Computed values

Formula & Case & Method & Remark & Interatomic potential at 0.5 Å [eV] & Interatomic potential at 0.6 Å [eV] & Interatomic potential at 0.7 Å [eV] & Interatomic potential at 0.8 Å [eV] & Interatomic potential at 0.9 Å [eV] & Interatomic potential at 1 Å [eV] \\
\hline
an isolated pair of neutral Si and Br atoms & lowest electronic state found, relative to the separate atoms & scalar-relativistic r2SCAN & not checked against measurements & 1006.5 & 570.6 & 333.9 & 208.2 & 136.6 & 92.01 \\